{"compound": "CsAsTeO₆", "space_group": "P312, no. 149", "method": "Boltzmann equation in r2SCAN", "off-diagonal share of the lattice thermal conductivity at 300 K from r2SCAN Boltzmann transport [%]": 2.06, "r2SCAN Boltzmann-transport lattice thermal conductivity anisotropy (highest/lowest direction) at 300 K": 7.12, "lattice thermal conductivity along the least conductive direction at 300 K (BTE, r2SCAN) [W/m·K]": 1.22, "mean relative spectral width of the phonon modes at 300 K from Boltzmann transport theory at the r²SCAN level [%]": 1.11, "lattice thermal conductivity (κ_xx + κ_yy + κ_zz)/3 at 300 K in r2SCAN [W/m·K]": 6.2}
{"compound": "Mg₂ZnSe₂S", "space_group": "Cmc2₁, no. 36", "method": "Boltzmann equation in r2SCAN", "off-diagonal share of the lattice thermal conductivity at 300 K from r2SCAN Boltzmann transport [%]": 1.28, "r2SCAN Boltzmann-transport lattice thermal conductivity anisotropy (highest/lowest direction) at 300 K": 1.14, "lattice thermal conductivity along the least conductive direction at 300 K (BTE, r2SCAN) [W/m·K]": 9.83, "mean relative spectral width of the phonon modes at 300 K from Boltzmann transport theory at the r²SCAN level [%]": 1.10, "direction-averaged lattice contribution to the thermal conductivity at 300 K from Boltzmann transport theory at the r2SCAN level [W/m·K]": 10.60, "average lattice thermal conductivity at 300 K for a grain size of 20 nm (r2SCAN) [W/m·K]": 2.55}
{"compound": "Ge₂Te₃", "space_group": "P3̄1m, no. 162", "method": "Boltzmann equation in r2SCAN+rVV10", "off-diagonal share of the lattice thermal conductivity at 300 K from r2SCAN Boltzmann transport [%]": 6.20, "mean relative spectral width of the phonon modes at 300 K from Boltzmann transport theory at the r²SCAN level [%]": 2.64}
{"compound": "wurtzite CdSe", "space_group": "P63mc", "method": "Boltzmann equation in r2SCAN+rVV10", "off-diagonal share of the lattice thermal conductivity at 300 K from r2SCAN Boltzmann transport [%]": 1.17, "r2SCAN Boltzmann-transport lattice thermal conductivity anisotropy (highest/lowest direction) at 300 K": 1.12, "lattice thermal conductivity along the least conductive direction at 300 K (BTE, r2SCAN) [W/m·K]": 5.11, "mean relative spectral width of the phonon modes at 300 K from Boltzmann transport theory at the r²SCAN level [%]": 2.71, "direction-averaged lattice contribution to the thermal conductivity at 300 K from Boltzmann transport theory at the r2SCAN level [W/m·K]": 5.32, "observed": "thermal conductivity 0.09 W/(cm K) (hexagonal)"}
{"compound": "FeSi₂", "space_group": "Cmce, no. 64", "method": "Boltzmann equation in r2SCAN", "off-diagonal share of the lattice thermal conductivity at 300 K from r2SCAN Boltzmann transport [%]": 2.73, "r2SCAN Boltzmann-transport lattice thermal conductivity anisotropy (highest/lowest direction) at 300 K": 1.02, "lattice thermal conductivity along the least conductive direction at 300 K (BTE, r2SCAN) [W/m·K]": 26.59, "mean relative spectral width of the phonon modes at 300 K from Boltzmann transport theory at the r²SCAN level [%]": 0.32, "lattice thermal conductivity (κ_xx + κ_yy + κ_zz)/3 at 300 K in r2SCAN [W/m·K]": 26.9, "observed": "thermal conductivity 4 W/(m K) (β, 300 K, lattice part)"}
{"compound": "SrUO4", "space_group": "R-3m", "method": "Boltzmann equation in r2SCAN", "off-diagonal share of the lattice thermal conductivity at 300 K from r2SCAN Boltzmann transport [%]": 3.09, "maximum-to-minimum directional phonon thermal conductivity ratio at 300 K from the r²SCAN functional": 1.02, "lattice thermal conductivity along the least conductive direction at 300 K (r2SCAN) [W/m·K]": 8.00, "r2SCAN average phonon linewidth-to-frequency ratio at 300 K [%]": 1.9, "direction-averaged lattice contribution to the thermal conductivity at 300 K from Boltzmann transport theory at the r2SCAN level [W/m·K]": 8.11}
{"compound": "SrZrTeO₆", "space_group": "P312, no. 149", "method": "Boltzmann equation in r2SCAN", "off-diagonal share of the lattice thermal conductivity at 300 K from r2SCAN Boltzmann transport [%]": 2.97, "r2SCAN Boltzmann-transport lattice thermal conductivity anisotropy (highest/lowest direction) at 300 K": 1.76, "lattice thermal conductivity along the least conductive direction at 300 K (BTE, r2SCAN) [W/m·K]": 3.43, "mean relative spectral width of the phonon modes at 300 K from Boltzmann transport theory at the r²SCAN level [%]": 1.47, "direction-averaged lattice contribution to the thermal conductivity at 300 K from Boltzmann transport theory at the r2SCAN level [W/m·K]": 5.18, "average lattice thermal conductivity at 300 K for a grain size of 20 nm (r2SCAN) [W/m·K]": 2.38}
{"compound": "Zn2GeSiP4", "space_group": "I-4", "method": "Boltzmann equation in r2SCAN", "off-diagonal share of the lattice thermal conductivity at 300 K from r2SCAN Boltzmann transport [%]": 0.30, "r2SCAN Boltzmann-transport lattice thermal conductivity anisotropy (highest/lowest direction) at 300 K": 1.07, "lattice thermal conductivity along the least conductive direction at 300 K (BTE, r2SCAN) [W/m·K]": 29.53, "mean relative spectral width of the phonon modes at 300 K from Boltzmann transport theory at the r²SCAN level [%]": 0.75, "direction-averaged lattice contribution to the thermal conductivity at 300 K from Boltzmann transport theory at the r2SCAN level [W/m·K]": 30.81, "average lattice thermal conductivity at 300 K for a grain size of 20 nm (r2SCAN) [W/m·K]": 3.3}
{"compound": "RuTa2O7F", "space_group": "Cmmm", "method": "Boltzmann equation in r2SCAN", "off-diagonal share of the lattice thermal conductivity at 300 K from r2SCAN Boltzmann transport [%]": 4.24, "r2SCAN average phonon linewidth-to-frequency ratio at 300 K [%]": 2.2}
{"compound": "Ba₃Sn₂", "space_group": "P4₃2₁2, no. 96", "method": "Boltzmann equation in r2SCAN", "off-diagonal share of the lattice thermal conductivity at 300 K from r2SCAN Boltzmann transport [%]": 19.43, "r2SCAN Boltzmann-transport lattice thermal conductivity anisotropy (highest/lowest direction) at 300 K": 1.02, "lattice thermal conductivity along the least conductive direction at 300 K (r2SCAN) [W/m·K]": 0.71, "mean relative spectral width of the phonon modes at 300 K from Boltzmann transport theory at the r²SCAN level [%]": 2.14, "direction-averaged lattice contribution to the thermal conductivity at 300 K from Boltzmann transport theory at the r2SCAN level [W/m·K]": 0.72}
{"compound": "Sc₂OSe₂", "space_group": "C2/m, no. 12", "method": "Boltzmann equation in r2SCAN", "off-diagonal share of the lattice thermal conductivity at 300 K from r2SCAN Boltzmann transport [%]": 3.16, "maximum-to-minimum directional phonon thermal conductivity ratio at 300 K from the r²SCAN functional": 2.5, "lattice thermal conductivity along the least conductive direction at 300 K (r2SCAN) [W/m·K]": 4.29, "r2SCAN average phonon linewidth-to-frequency ratio at 300 K [%]": 1.5, "direction-averaged lattice contribution to the thermal conductivity at 300 K from Boltzmann transport theory at the r2SCAN level [W/m·K]": 7.16}
{"compound": "CaV₂O₆", "space_group": "Pbcn, no. 60", "method": "Boltzmann equation in r2SCAN", "off-diagonal share of the lattice thermal conductivity at 300 K from r2SCAN Boltzmann transport [%]": 18.00, "r2SCAN Boltzmann-transport lattice thermal conductivity anisotropy (highest/lowest direction) at 300 K": 2.25, "lattice thermal conductivity along the least conductive direction at 300 K (BTE, r2SCAN) [W/m·K]": 2.34, "mean relative spectral width of the phonon modes at 300 K from Boltzmann transport theory at the r²SCAN level [%]": 2.40, "direction-averaged lattice contribution to the thermal conductivity at 300 K from Boltzmann transport theory at the r2SCAN level [W/m·K]": 3.64}